Calculated properties

We ran HSE06+BSE on monoclinic silver tantalate [C2/m] (at 6 GPa) and found that its binding energy of the lowest direct exciton is 0.525 eV and its refractive index at 589 nm with excitons is 2.299.
When rhombohedral In3VO7 [R3m] (-1% biaxial strain in the (0001) plane) is calculated with HSE06+BSE, the binding energy of the lowest direct exciton is 1.398 eV, the energy of the lowest bright exciton is 3.463 eV and the refractive index at 589 nm with excitons is 2.045.